Relaxed structures from a DFT study of Ru on Zr's site at the I2 stacking fault on (0001) in Zr (P63/mmc)

They can include metastable forms and reference structures, such as a clean host or a free molecule. Learned potentials proposed many of the starting structures, and made any amorphous part.

A guest at one site (RuZr119), relaxed in r2SCAN:
120
Lattice="9.7341 -5.62 0 0 11.24 0 -1.6224 -0.9367 25.819" pbc="T T T"
Zr 6.468 -3.76 2.561
Zr 1.604 -0.948 2.576
Zr 4.846 -0.943 2.569
Zr 8.089 -0.949 2.567
Zr -0.019 1.864 2.576
Zr 3.218 1.858 2.573
Zr 6.463 1.863 2.576
Zr 1.607 4.668 2.569
Zr 4.845 4.666 2.576
Zr 8.096 4.674 2.563
Zr -0.023 7.482 2.561
Zr 3.222 7.48 2.567
Zr 4.842 -2.818 5.13
Zr 3.221 -0.016 5.15
Zr 1.596 2.798 5.15
Zr 8.087 2.806 5.138
Zr -0.019 5.602 5.13
Zr 6.473 5.6 5.138
Zr 8.092 -2.821 5.153
Zr -0.023 -0.013 5.175
Zr 6.484 -0.013 5.157
Zr 4.824 2.785 5.168
Zr 3.231 5.621 5.157
Zr 1.603 8.418 5.153
Zr 6.434 -3.756 7.702
Zr 4.844 -0.96 7.722
Zr 8.106 -0.984 7.745
Zr 6.46 1.856 7.749
Zr 1.591 4.675 7.722
Zr 4.837 4.666 7.749
Zr 8.081 4.666 7.701
Zr -0.035 7.45 7.702
Zr 3.201 7.512 7.745
Zr 1.511 -0.973 7.769
Zr -0.088 1.795 7.769
Zr 3.165 1.827 7.767
Ru 0.743 0.429 10.042
Zr 4.949 -2.823 10.319
Zr 8.197 -2.804 10.332
Zr 3.357 0.02 10.277
Zr 6.566 0.014 10.317
Zr 1.696 2.897 10.277
Zr 4.939 2.852 10.325
Zr 8.222 2.929 10.298
Zr 0.03 5.697 10.319
Zr 3.295 5.679 10.317
Zr 6.647 5.656 10.298
Zr 1.67 8.501 10.332
Zr 1.524 0.88 12.701
Zr 8.095 -4.704 12.894
Zr 3.295 -1.891 12.912
Zr 6.525 -1.873 12.884
Zr 4.845 0.924 12.902
Zr 8.113 0.972 12.89
Zr 3.222 3.734 12.902
Zr 6.48 3.741 12.895
Zr 0.01 3.799 12.912
Zr 4.898 6.54 12.89
Zr 1.64 6.588 12.884
Zr -0.026 9.362 12.894
Zr 1.622 -0.921 15.424
Zr 0.014 1.865 15.424
Zr 3.207 1.852 15.43
Zr 6.516 -3.751 15.465
Zr 4.885 -0.942 15.495
Zr 8.114 -0.931 15.48
Zr 6.483 1.883 15.478
Zr 1.626 4.702 15.495
Zr 4.873 4.673 15.478
Zr 8.118 4.687 15.471
Zr 0.01 7.518 15.465
Zr 3.251 7.493 15.48
Zr 1.614 0.932 18.028
Zr 8.113 -4.684 18.058
Zr 3.23 -1.875 18.059
Zr 6.48 -1.879 18.07
Zr 4.852 0.938 18.058
Zr 8.102 0.932 18.057
Zr -0.008 3.735 18.059
Zr 3.239 3.733 18.058
Zr 6.488 3.746 18.071
Zr 1.612 6.551 18.07
Zr 4.858 6.551 18.057
Zr -0.001 9.368 18.058
Zr 6.481 -3.754 20.638
Zr 1.614 -0.938 20.632
Zr 4.858 -0.942 20.642
Zr 8.104 -0.943 20.638
Zr -0.005 1.867 20.632
Zr 3.232 1.866 20.631
Zr 6.478 1.868 20.638
Zr 1.613 4.677 20.642
Zr 4.857 4.676 20.638
Zr 8.104 4.679 20.643
Zr -0.011 7.49 20.638
Zr 3.235 7.49 20.638
Zr 8.099 -4.691 23.222
Zr 3.229 -1.88 23.221
Zr 6.474 -1.883 23.225
Zr 1.609 0.929 23.217
Zr 4.852 0.93 23.222
Zr 8.097 0.928 23.218
Zr -0.014 3.737 23.221
Zr 3.231 3.737 23.222
Zr 6.478 3.74 23.227
Zr 1.606 6.548 23.225
Zr 4.852 6.548 23.218
Zr -0.014 9.359 23.222
Zr 6.475 -3.76 25.805
Zr 1.606 -0.946 25.803
Zr 4.851 -0.944 25.807
Zr 8.098 -0.946 25.8
Zr -0.016 1.864 25.803
Zr 3.228 1.864 25.805
Zr 6.471 1.861 25.801
Zr 1.608 4.673 25.807
Zr 4.847 4.674 25.801
Zr 8.1 4.676 25.81
Zr -0.019 7.487 25.805
Zr 3.23 7.487 25.8

A guest at one site (RuZr119), relaxed in r2SCAN:
120
Lattice="9.7341 -5.62 0 0 11.24 0 -1.6224 -0.9367 25.819" pbc="T T T"
Zr 3.249 0.006 0.003
Zr 1.63 2.81 0.003
Zr 4.871 2.812 0.005
Zr 6.496 -3.748 2.58
Zr 1.652 -0.922 2.592
Zr 4.855 -0.927 2.574
Zr 8.112 -0.935 2.55
Zr 0.027 1.892 2.592
Zr 3.262 1.883 2.638
Zr 6.481 1.89 2.583
Zr 1.625 4.668 2.574
Zr 4.877 4.668 2.583
Zr 8.125 4.691 2.569
Zr 0.002 7.5 2.58
Zr 3.247 7.492 2.55
Zr 4.862 -2.79 5.126
Zr 8.127 -2.805 5.137
Zr -0.006 -0.003 5.141
Zr 6.521 -0.015 5.118
Zr 0.014 5.606 5.126
Zr 3.248 5.655 5.118
Zr 1.634 8.441 5.137
Zr 3.274 0.067 5.242
Zr 1.695 2.802 5.242
Zr 4.83 2.789 5.214
Zr 8.103 2.808 5.154
Zr 6.484 5.614 5.154
Zr 6.443 -3.735 7.718
Zr 1.531 -0.958 7.71
Zr 4.899 -0.929 7.715
Zr 8.13 -0.942 7.727
Zr -0.064 1.805 7.71
Zr 6.396 1.789 7.715
Zr 4.747 4.644 7.715
Zr 8.037 4.64 7.72
Zr 1.645 4.708 7.715
Zr -0.014 7.447 7.718
Zr 3.25 7.512 7.727
Ru 2.577 1.488 7.763
Zr 3.263 0.039 10.169
Zr 1.666 2.807 10.169
Zr 4.852 2.801 10.223
Zr 4.873 -2.786 10.322
Zr 8.121 -2.821 10.307
Zr 0.013 0.008 10.286
Zr 6.525 -0.013 10.318
Zr 8.105 2.797 10.275
Zr 0.023 5.613 10.322
Zr 6.475 5.62 10.275
Zr 3.252 5.657 10.318
Zr 1.617 8.443 10.307
Zr 3.258 -1.834 12.849
Zr 4.87 0.948 12.835
Zr 1.655 0.955 12.824
Zr 0.041 3.738 12.849
Zr 3.256 3.744 12.835
Zr 6.471 3.736 12.847
Zr 8.12 -4.689 12.885
Zr 6.514 -1.866 12.913
Zr 8.137 0.953 12.897
Zr 1.641 6.574 12.913
Zr 4.893 6.57 12.897
Zr 0 9.377 12.885
Zr 3.261 1.883 15.45
Zr 6.509 -3.744 15.49
Zr 1.632 -0.922 15.454
Zr 4.876 -0.916 15.46
Zr 8.145 -0.931 15.472
Zr 0.017 1.874 15.454
Zr 6.492 1.874 15.461
Zr 1.645 4.681 15.46
Zr 4.869 4.686 15.461
Zr 8.114 4.684 15.466
Zr 0.012 7.509 15.49
Zr 3.267 7.519 15.472
Zr 8.126 -4.678 18.065
Zr 3.254 -1.865 18.056
Zr 6.5 -1.864 18.063
Zr 1.635 0.944 18.052
Zr 4.876 0.946 18.06
Zr 8.12 0.943 18.068
Zr 3.257 3.75 18.06
Zr 0.012 3.75 18.056
Zr 6.5 3.753 18.054
Zr 1.636 6.561 18.063
Zr 4.876 6.56 18.068
Zr 0.012 9.377 18.065
Zr 6.5 -3.739 20.644
Zr 1.633 -0.926 20.64
Zr 4.879 -0.931 20.637
Zr 8.122 -0.934 20.642
Zr 0.015 1.877 20.64
Zr 3.251 1.877 20.645
Zr 6.498 1.882 20.64
Zr 1.633 4.691 20.637
Zr 4.879 4.686 20.64
Zr 8.118 4.687 20.64
Zr 0.012 7.499 20.644
Zr 3.252 7.5 20.642
Zr 8.122 -4.679 23.228
Zr 3.248 -1.867 23.224
Zr 6.494 -1.87 23.228
Zr 1.629 0.94 23.238
Zr 4.875 0.943 23.226
Zr 8.118 0.943 23.229
Zr 0.008 3.747 23.224
Zr 3.254 3.75 23.226
Zr 6.499 3.752 23.228
Zr 1.628 6.558 23.228
Zr 4.876 6.559 23.229
Zr 0.009 9.373 23.228
Zr 6.502 -3.751 25.812
Zr 3.257 -3.739 25.804
Zr -1.609 -0.929 25.812
Zr 4.868 -0.928 25.804
Zr 6.493 1.874 25.811
Zr -1.61 4.69 25.804
Zr 1.63 4.68 25.804
Zr 4.869 4.686 25.811
Zr 0.002 7.507 25.812

A guest at one site (RuZr119), relaxed in r2SCAN:
120
Lattice="9.7341 -5.62 0 0 11.24 0 -1.6224 -0.9367 25.819" pbc="T T T"
Zr 8.106 2.808 0.001
Zr 6.485 5.616 0.001
Zr 3.275 0.062 0.068
Zr 1.691 2.805 0.068
Zr 4.818 2.781 0.089
Zr 6.465 -3.725 2.557
Zr 1.554 -0.957 2.556
Zr 4.89 -0.879 2.558
Zr 8.124 -0.935 2.556
Ru 2.562 1.479 2.578
Zr -0.051 1.824 2.556
Zr 6.446 1.812 2.557
Zr 1.684 4.674 2.558
Zr 4.792 4.677 2.557
Zr 8.065 4.656 2.555
Zr 0.006 7.462 2.557
Zr 3.252 7.503 2.556
Zr 3.272 0.061 5.037
Zr 1.688 2.803 5.037
Zr 4.81 2.777 5.007
Zr 4.863 -2.781 5.123
Zr 8.13 -2.81 5.128
Zr 0.011 0.006 5.107
Zr 6.516 -0.011 5.147
Zr 8.105 2.811 5.106
Zr 0.024 5.602 5.123
Zr 3.248 5.649 5.147
Zr 6.488 5.614 5.106
Zr 1.632 8.446 5.128
Zr 3.266 1.886 7.626
Zr 6.482 -3.747 7.694
Zr 1.642 -0.922 7.691
Zr 4.85 -0.937 7.707
Zr 8.111 -0.933 7.721
Zr 0.022 1.883 7.691
Zr 6.466 1.894 7.685
Zr 1.614 4.669 7.707
Zr 4.873 4.653 7.685
Zr 8.134 4.696 7.698
Zr -0.004 7.487 7.694
Zr 3.248 7.49 7.721
Zr 4.873 -2.81 10.301
Zr 8.115 -2.813 10.285
Zr 0.001 0.001 10.297
Zr 3.245 0.005 10.284
Zr 6.495 0.006 10.296
Zr 1.627 2.807 10.284
Zr 4.861 2.806 10.274
Zr 8.112 2.81 10.284
Zr 0.003 5.626 10.301
Zr 3.253 5.621 10.296
Zr 6.489 5.62 10.284
Zr 1.622 8.435 10.285
Zr 8.12 -4.677 12.886
Zr 3.252 -1.864 12.884
Zr 6.502 -1.866 12.888
Zr 1.633 0.943 12.886
Zr 4.876 0.944 12.885
Zr 8.123 0.945 12.892
Zr 0.011 3.748 12.884
Zr 3.256 3.751 12.885
Zr 6.498 3.751 12.882
Zr 1.635 6.564 12.888
Zr 4.88 6.562 12.892
Zr 0.01 9.371 12.886
Zr 6.501 -3.74 15.484
Zr 1.633 -0.928 15.483
Zr 4.879 -0.929 15.477
Zr 8.125 -0.931 15.482
Zr 0.013 1.878 15.483
Zr 3.255 1.879 15.485
Zr 6.5 1.881 15.48
Zr 1.635 4.69 15.477
Zr 4.879 4.688 15.48
Zr 8.12 4.688 15.478
Zr 0.012 7.5 15.484
Zr 3.257 7.502 15.482
Zr 8.122 -4.678 18.076
Zr 3.251 -1.865 18.073
Zr 6.495 -1.869 18.073
Zr 1.63 0.941 18.086
Zr 4.877 0.943 18.076
Zr 8.119 0.945 18.078
Zr 0.01 3.748 18.073
Zr 3.255 3.752 18.076
Zr 6.498 3.752 18.077
Zr 1.629 6.559 18.073
Zr 4.878 6.559 18.078
Zr 0.01 9.373 18.076
Zr 4.873 -0.928 20.648
Zr 8.123 -0.93 20.647
Zr 1.633 4.684 20.648
Zr 3.256 7.499 20.647
Zr 6.502 -3.747 20.658
Zr 1.628 -0.927 20.664
Zr 0.011 1.873 20.664
Zr 3.247 1.875 20.67
Zr 6.493 1.876 20.66
Zr 4.871 4.685 20.66
Zr 8.123 4.69 20.653
Zr 0.006 7.504 20.658
Zr 8.14 -4.668 23.248
Zr 3.235 -1.868 23.233
Zr 6.494 -1.867 23.218
Zr 8.115 0.939 23.245
Zr 4.854 0.957 23.249
Zr 0 3.736 23.233
Zr 3.256 3.725 23.249
Zr 6.51 3.759 23.237
Zr 1.63 6.558 23.218
Zr 4.87 6.558 23.245
Zr 0.028 9.383 23.248
Zr 1.646 0.95 23.308
Zr 3.245 -3.715 25.802
Zr 6.51 -3.746 25.798
Zr -1.614 -0.932 25.813
Zr 4.893 -0.946 25.781
Zr -1.595 4.667 25.802
Zr 1.627 4.71 25.781
Zr 0.011 7.511 25.798

A guest at one site (RuZr119), relaxed in r2SCAN:
120
Lattice="9.7341 -5.62 0 0 11.24 0 -1.6224 -0.9367 25.819" pbc="T T T"
Zr 8.163 4.713 2.442
Zr 1.556 -0.932 2.464
Zr -0.029 1.813 2.464
Zr 3.233 1.867 2.536
Zr 6.491 1.878 2.532
Zr 4.872 4.683 2.532
Zr 6.463 -3.737 2.573
Zr 8.113 -0.966 2.552
Zr 4.847 -0.939 2.555
Zr 1.61 4.667 2.555
Zr -0.005 7.466 2.573
Zr 3.219 7.509 2.552
Zr -0.025 -0.015 5.04
Zr 4.862 -2.817 5.133
Zr 8.119 -2.818 5.116
Zr 3.215 -0.017 5.101
Zr 6.484 -0.002 5.107
Zr 1.593 2.792 5.101
Zr 4.842 2.795 5.112
Zr 8.097 2.83 5.098
Zr -0.009 5.619 5.133
Zr 3.24 5.616 5.107
Zr 6.499 5.597 5.098
Zr 1.619 8.44 5.116
Zr 6.48 -3.758 7.71
Zr 1.611 -0.94 7.695
Zr 4.851 -0.937 7.702
Zr 8.096 -0.946 7.711
Zr -0.008 1.866 7.695
Zr 3.229 1.864 7.706
Zr 6.482 1.868 7.7
Zr 1.614 4.67 7.702
Zr 4.859 4.679 7.7
Zr 8.103 4.678 7.685
Zr -0.015 7.491 7.71
Zr 3.229 7.484 7.711
Zr 4.856 -2.816 10.299
Zr 8.099 -2.818 10.3
Zr -0.014 -0.008 10.283
Zr 3.231 -0.009 10.297
Zr 6.475 -0.007 10.296
Zr 1.608 2.802 10.297
Zr 4.853 2.802 10.297
Zr 8.097 2.804 10.297
Zr -0.011 5.613 10.299
Zr 3.232 5.611 10.296
Zr 6.477 5.611 10.297
Zr 1.61 8.423 10.3
Zr 8.111 -4.689 12.892
Zr 3.244 -1.876 12.896
Zr 6.488 -1.875 12.896
Zr 1.618 0.934 12.891
Zr 4.863 0.936 12.894
Zr 8.109 0.937 12.891
Zr -0.003 3.747 12.896
Zr 3.242 3.744 12.894
Zr 6.486 3.745 12.9
Zr 1.62 6.556 12.896
Zr 4.866 6.554 12.891
Zr -0.005 9.368 12.892
Zr 6.489 -3.752 15.486
Zr 1.616 -0.94 15.487
Zr 4.863 -0.934 15.492
Zr 8.112 -0.933 15.487
Zr -0.006 1.87 15.487
Zr 3.241 1.871 15.488
Zr 6.485 1.87 15.49
Zr 1.622 4.678 15.492
Zr 4.862 4.682 15.49
Zr 8.111 4.683 15.495
Zr -0.005 7.496 15.486
Zr 3.248 7.492 15.487
Zr 8.11 -4.691 18.092
Zr 3.236 -1.87 18.085
Zr 6.482 -1.878 18.074
Zr 1.615 0.932 18.08
Zr 4.867 0.938 18.088
Zr 8.104 0.939 18.077
Zr -0.001 3.738 18.085
Zr 3.245 3.746 18.088
Zr 6.491 3.747 18.099
Zr 4.865 6.549 18.077
Zr 1.614 6.553 18.074
Zr -0.007 9.369 18.092
Zr 8.107 -0.937 20.638
Zr 3.242 7.489 20.638
Zr 6.5 -3.751 20.654
Zr 1.598 -0.95 20.668
Zr 4.867 -0.937 20.665
Zr -0.024 1.859 20.668
Zr 3.226 1.863 20.66
Zr 6.481 1.896 20.672
Zr 1.622 4.683 20.665
Zr 4.882 4.665 20.672
Zr 8.09 4.671 20.729
Zr 0.002 7.505 20.654
Zr 3.226 -1.873 23.223
Zr 6.491 -1.903 23.226
Zr 1.614 0.932 23.238
Zr 4.872 0.942 23.246
Zr 8.109 0.91 23.205
Zr -0.009 3.731 23.223
Zr 3.251 3.748 23.246
Zr 1.598 6.573 23.226
Zr 4.843 6.568 23.205
Zr 8.083 -4.744 23.311
Zr 6.544 3.778 23.336
Zr -0.067 9.372 23.311
Zr 6.468 -3.804 25.797
Zr 4.892 -0.959 25.797
Zr 1.672 -0.888 25.796
Zr 8.103 -0.947 25.796
Ru -0.941 -0.544 25.805
Zr 0.067 1.892 25.796
Zr 3.29 1.899 25.796
Zr 6.565 1.883 25.796
Zr 1.615 4.716 25.797
Zr 4.913 4.744 25.796
Zr -0.06 7.503 25.797
Zr 3.232 7.491 25.796

A guest at one site (RuZr119), relaxed in r2SCAN:
120
Lattice="9.7341 -5.62 0 0 11.24 0 -1.6224 -0.9367 25.819" pbc="T T T"
Zr 6.492 -3.732 2.551
Zr 1.612 -0.923 2.566
Zr 4.867 -0.925 2.562
Zr 8.111 -0.93 2.567
Zr -0.001 1.874 2.582
Zr 3.239 1.888 2.555
Zr 6.492 1.885 2.57
Zr 1.621 4.69 2.563
Zr 4.865 4.695 2.561
Zr 8.12 4.696 2.57
Zr -0.002 7.506 2.566
Zr 3.238 7.505 2.574
Zr 4.867 -2.8 5.126
Zr 3.231 0.01 5.122
Zr 6.496 0.019 5.149
Zr 4.868 2.821 5.127
Zr 0.001 5.644 5.129
Zr 3.235 5.636 5.15
Zr 6.498 5.632 5.12
Zr 8.128 -2.803 5.151
Zr 0 0.02 5.207
Zr 1.602 2.82 5.15
Zr 8.107 2.85 5.153
Zr 1.622 8.475 5.152
Zr 6.462 -3.717 7.685
Zr 1.609 -0.882 7.748
Zr 4.856 -0.915 7.699
Zr 8.123 -0.935 7.724
Zr 3.263 1.904 7.685
Zr 6.514 1.913 7.744
Zr 1.601 4.683 7.725
Zr 4.871 4.706 7.699
Zr 8.118 4.737 7.748
Zr -0.004 7.506 7.725
Zr 3.209 7.533 7.743
Zr -0.005 1.821 7.793
Zr 4.872 -2.757 10.293
Zr 8.136 -2.798 10.288
Zr 3.299 0.072 10.255
Zr 6.503 0.057 10.29
Zr 1.583 2.816 10.291
Zr 4.85 2.864 10.294
Zr 8.143 2.941 10.339
Zr -0.004 5.661 10.31
Zr 3.221 5.675 10.289
Zr 6.427 5.691 10.253
Zr 1.582 8.564 10.339
Ru -0.003 -0.497 10.903
Zr 8.171 -4.765 12.758
Zr 6.51 -1.925 12.843
Zr 1.576 0.857 12.763
Zr 3.234 3.698 12.842
Zr 3.255 -1.891 12.869
Zr 4.864 0.892 12.893
Zr 8.105 0.903 12.871
Zr 0.007 3.738 12.934
Zr 6.492 3.728 12.868
Zr 1.64 6.528 12.87
Zr 4.882 6.511 12.891
Zr 0.004 9.263 13.06
Zr 6.547 -3.748 15.43
Zr 0.006 1.791 15.432
Zr 3.199 1.873 15.431
Zr 4.893 -0.991 15.465
Zr 1.696 -0.904 15.477
Zr 8.074 -0.941 15.478
Zr 6.531 1.891 15.463
Zr 4.854 4.627 15.463
Zr 1.674 4.681 15.477
Zr 8.049 4.717 15.477
Zr 0.006 7.388 15.524
Zr 3.216 7.51 15.463
Zr 4.866 0.924 18.02
Zr 0.004 3.731 18.029
Zr 4.875 6.543 18.018
Zr 0.002 9.356 18.029
Zr 8.116 -4.687 18.062
Zr 3.252 -1.888 18.078
Zr 6.49 -1.897 18.076
Zr 1.625 0.932 18.062
Zr 8.102 0.915 18.083
Zr 3.251 3.725 18.076
Zr 6.49 3.732 18.079
Zr 1.637 6.535 18.084
Zr 6.477 -3.766 20.631
Zr 1.609 -0.952 20.63
Zr 8.129 -0.957 20.638
Zr 4.872 -0.925 20.636
Zr 0.002 1.882 20.629
Zr 3.261 1.854 20.63
Zr 6.474 1.859 20.637
Zr 1.61 4.665 20.64
Zr 4.867 4.694 20.634
Zr 8.131 4.67 20.633
Zr 0.001 7.505 20.634
Zr 3.265 7.479 20.635
Zr 8.113 -4.685 23.216
Zr 3.245 -1.872 23.215
Zr 6.489 -1.876 23.216
Zr 1.622 0.936 23.211
Zr 4.868 0.934 23.227
Zr 8.112 0.935 23.215
Zr 0.001 3.744 23.227
Zr 3.246 3.746 23.215
Zr 6.491 3.746 23.218
Zr 1.621 6.556 23.218
Zr 4.868 6.555 23.222
Zr 0 9.365 23.227
Zr 8.109 -6.547 25.802
Zr 3.241 -3.739 25.796
Zr 6.498 -3.739 25.801
Zr 1.628 -0.929 25.796
Zr 4.869 -0.936 25.805
Zr 8.109 -0.928 25.798
Zr 0 1.873 25.8
Zr 3.242 1.88 25.796
Zr 6.495 1.881 25.803
Zr 1.627 4.692 25.805
Zr 4.869 4.683 25.796
Zr 0 7.494 25.801

A guest at one site (RuZr119), relaxed in r2SCAN:
120
Lattice="9.7341 -5.62 0 0 11.24 0 -1.6224 -0.9367 25.819" pbc="T T T"
Zr 3.246 0.015 0.015
Zr 8.12 4.682 2.55
Zr 3.245 7.488 2.539
Zr 6.502 -3.72 2.572
Zr 1.662 -0.896 2.606
Zr 4.826 -0.897 2.607
Zr 8.104 -0.938 2.55
Zr -0.008 1.912 2.558
Zr 6.5 1.913 2.557
Zr 1.632 4.673 2.566
Zr 4.857 4.673 2.568
Zr -0.013 7.52 2.573
Zr 3.246 1.858 2.654
Zr 4.863 -2.793 5.116
Zr -0.04 0.026 5.106
Zr 6.526 0.028 5.106
Zr 0.012 5.633 5.102
Zr 6.474 5.633 5.102
Zr 3.242 5.662 5.114
Zr 1.625 8.448 5.116
Zr 8.14 -2.792 5.169
Zr 1.638 2.805 5.17
Zr 4.849 2.803 5.171
Zr 8.081 2.829 5.169
Zr 3.241 0.137 5.387
Zr 6.502 -3.794 7.71
Zr 1.495 -1.013 7.677
Zr 4.985 -1.012 7.676
Zr 8.146 -0.938 7.722
Zr 0.143 1.761 7.733
Zr 6.34 1.759 7.733
Zr 1.626 4.692 7.706
Zr 4.855 4.692 7.706
Zr 8.069 4.683 7.723
Zr -0.021 7.446 7.709
Zr 3.241 7.539 7.705
Ru 3.238 2.591 8.079
Zr 3.241 0.229 9.901
Zr 4.859 -2.756 10.291
Zr 8.122 -2.8 10.259
Zr -0.02 0 10.324
Zr 6.502 -0.003 10.323
Zr 8.093 2.821 10.258
Zr 1.595 2.893 10.309
Zr 4.887 2.893 10.308
Zr 3.239 5.614 10.25
Zr -0.003 5.669 10.324
Zr 6.483 5.668 10.324
Zr 1.622 8.486 10.29
Zr 3.248 -1.802 12.788
Zr 1.668 0.93 12.803
Zr 4.83 0.929 12.801
Zr 8.132 -4.665 12.9
Zr 6.503 -1.89 12.895
Zr 8.102 0.955 12.901
Zr 0.002 3.752 12.882
Zr 3.25 3.77 12.901
Zr 6.497 3.752 12.883
Zr 1.639 6.571 12.873
Zr 4.86 6.571 12.874
Zr -0.005 9.349 12.892
Zr 1.634 -0.916 15.444
Zr 4.864 -0.915 15.444
Zr 3.25 7.54 15.438
Zr 6.495 -3.737 15.48
Zr 8.116 -0.928 15.481
Zr 0.03 1.879 15.454
Zr 3.25 1.886 15.456
Zr 6.469 1.878 15.454
Zr 1.627 4.71 15.473
Zr 4.872 4.711 15.475
Zr 8.119 4.691 15.48
Zr 0.004 7.505 15.48
Zr 3.245 -1.855 18.042
Zr 4.87 0.948 18.049
Zr 8.115 -4.666 18.059
Zr 6.486 -1.859 18.063
Zr 1.625 0.945 18.05
Zr 8.111 0.954 18.061
Zr 0.003 3.757 18.057
Zr 3.247 3.756 18.063
Zr 6.492 3.756 18.057
Zr 1.631 6.571 18.055
Zr 4.864 6.574 18.058
Zr 0.01 9.384 18.064
Zr 6.492 -3.733 20.641
Zr 1.627 -0.921 20.642
Zr 4.868 -0.925 20.633
Zr 8.113 -0.924 20.639
Zr 0.007 1.885 20.635
Zr 3.245 1.886 20.637
Zr 6.489 1.886 20.637
Zr 1.625 4.699 20.637
Zr 4.87 4.697 20.639
Zr 8.115 4.696 20.636
Zr 0.004 7.508 20.638
Zr 3.246 7.512 20.632
Zr 8.118 -4.672 23.218
Zr 3.245 -1.859 23.227
Zr 6.486 -1.852 23.224
Zr 4.863 0.948 23.217
Zr 8.12 0.949 23.225
Zr 1.624 0.95 23.231
Zr -0.004 3.754 23.22
Zr 3.25 3.754 23.222
Zr 6.493 3.767 23.222
Zr 1.623 6.575 23.219
Zr 4.861 6.568 23.224
Zr 0.002 9.381 23.23
Zr 3.25 -3.722 25.807
Zr 6.494 -3.739 25.791
Zr -1.611 -0.927 25.808
Zr 4.857 -0.926 25.808
Zr 0.013 1.881 25.813
Zr 3.236 1.881 25.815
Zr 6.489 1.882 25.79
Zr -1.616 4.696 25.81
Zr 1.624 4.693 25.786
Zr 4.865 4.696 25.811
Zr -0.001 7.518 25.809

A guest at one site (RuZr119), relaxed in r2SCAN:
120
Lattice="9.7341 -5.62 0 0 11.24 0 -1.6224 -0.9367 25.819" pbc="T T T"
Zr 3.245 0.073 0.085
Zr 1.662 2.769 0.056
Zr 4.832 2.767 0.058
Zr 6.521 -3.726 2.55
Zr 8.118 -0.934 2.549
Zr 8.108 4.686 2.549
Zr 1.64 4.761 2.548
Zr 4.852 4.761 2.548
Zr -0.028 7.514 2.549
Zr 3.246 7.559 2.546
Zr 1.59 -0.861 2.551
Zr 4.901 -0.858 2.55
Zr 0.046 1.836 2.553
Zr 6.45 1.836 2.552
Ru 3.244 2.672 2.59
Zr 3.242 0.076 4.999
Zr 1.659 2.767 5.037
Zr 4.824 2.764 5.028
Zr 4.861 -2.796 5.099
Zr 8.137 -2.812 5.113
Zr -0.026 -0.009 5.14
Zr 6.511 -0.009 5.141
Zr 8.084 2.809 5.113
Zr 0.008 5.614 5.12
Zr 3.243 5.615 5.096
Zr 6.478 5.612 5.12
Zr 1.625 8.443 5.1
Zr 3.244 1.853 7.622
Zr 6.49 -3.738 7.686
Zr 1.649 -0.92 7.677
Zr 4.831 -0.923 7.678
Zr 8.105 -0.937 7.712
Zr 0.004 1.889 7.701
Zr 6.48 1.891 7.699
Zr 1.622 4.664 7.686
Zr 4.86 4.663 7.684
Zr 8.112 4.684 7.713
Zr -0.01 7.503 7.687
Zr 3.242 7.468 7.69
Zr 4.864 -2.806 10.276
Zr 8.104 -2.81 10.293
Zr -0.001 -0.003 10.29
Zr 3.239 0.01 10.269
Zr 6.483 -0.002 10.287
Zr 1.622 2.811 10.278
Zr 4.857 2.811 10.275
Zr 8.11 2.809 10.295
Zr 0 5.622 10.278
Zr 3.241 5.622 10.287
Zr 6.481 5.623 10.278
Zr 1.618 8.434 10.274
Zr 8.119 -4.676 12.881
Zr 3.251 -1.861 12.875
Zr 6.494 -1.864 12.883
Zr 1.63 0.946 12.879
Zr 4.874 0.948 12.876
Zr 8.12 0.943 12.883
Zr 0.011 3.756 12.878
Zr 3.252 3.755 12.877
Zr 6.494 3.758 12.878
Zr 1.628 6.568 12.877
Zr 4.876 6.57 12.879
Zr 0.012 9.375 12.883
Zr 6.497 -3.739 15.476
Zr 1.63 -0.924 15.478
Zr 4.872 -0.927 15.47
Zr 8.119 -0.929 15.476
Zr 0.008 1.884 15.475
Zr 3.25 1.885 15.473
Zr 6.495 1.883 15.473
Zr 1.629 4.696 15.472
Zr 4.873 4.695 15.473
Zr 8.119 4.692 15.473
Zr 0.008 7.504 15.477
Zr 3.251 7.507 15.473
Zr 8.12 -4.677 18.067
Zr 3.249 -1.867 18.07
Zr 6.492 -1.863 18.066
Zr 1.627 0.946 18.076
Zr 4.869 0.943 18.066
Zr 8.119 0.943 18.071
Zr 0.004 3.75 18.068
Zr 3.251 3.751 18.069
Zr 6.494 3.757 18.065
Zr 1.627 6.564 18.069
Zr 4.868 6.563 18.071
Zr 0.004 9.373 18.07
Zr 6.493 -3.742 20.64
Zr 4.866 -0.929 20.642
Zr 6.492 1.879 20.64
Zr 1.626 4.687 20.643
Zr 8.118 4.69 20.642
Zr 1.624 -0.923 20.662
Zr 8.121 -0.93 20.651
Zr 0.009 1.879 20.657
Zr 3.242 1.88 20.657
Zr 4.865 4.69 20.651
Zr 0.004 7.506 20.653
Zr 3.248 7.505 20.653
Zr 8.124 -4.664 23.226
Zr 3.221 -1.857 23.243
Zr 6.489 -1.867 23.212
Zr 8.114 0.948 23.237
Zr 4.861 0.957 23.225
Zr 0.003 3.728 23.239
Zr 3.247 3.729 23.24
Zr 6.495 3.754 23.212
Zr 1.625 6.547 23.229
Zr 4.87 6.568 23.238
Zr 0.027 9.384 23.243
Zr 1.627 0.924 23.301
Zr 3.247 -3.724 25.812
Zr 6.522 -3.747 25.798
Zr 4.891 -0.937 25.774
Zr 6.463 1.874 25.797
Zr -1.608 4.681 25.789
Zr 1.624 4.69 25.804
Zr 4.859 4.68 25.791
Zr 8.092 4.682 25.774
Zr 0.004 7.516 25.812
